Simulation summary

Calculations on the CH2CCHCO adsorbate on the Al/Ru-terminated RuAl(110) facet with rev-vdW-DF2 yield a nearest-neighbour C_ads–Al_surf distance of 2.23 Å, a nearest-neighbour C_ads–Ru_surf distance of 2.03 Å, a nearest-neighbour H_ads–Ru_surf distance of 1.83 Å, a nearest-neighbour O_ads–Al_surf distance of 1.89 Å, a longest intra-adsorbate C-H bond length of 1.19 Å and a maximum C–C bond distance in the adsorbate of 1.43 Å. With rev-vdW-DF2, we obtain for COH on Al-terminated NiAl(100) (remark: some starts fell apart, so it may be short-lived) a nearest-neighbour C_ads–Al_surf distance of 2.18 Å, a C–O bond length in the adsorbate of 1.42 Å and an O–H bond length in the adsorbate of 0.97 Å. Calculations on Al(CH3CH(CH2)CH3)3I adsorbed on Al/Cu-terminated η2-CuAl(001) (axes b < c < a) with rev-vdW-DF2 yield a nearest-neighbour C_ads–Al_surf distance of 2.54 Å, a nearest-neighbour I_ads–Al_surf distance of 2.74 Å, a longest intra-adsorbate Al-C bond length of 2.06 Å, a maximum C–C bond distance in the adsorbate of 1.54 Å and an Al–I bond length in the adsorbate of 2.88 Å.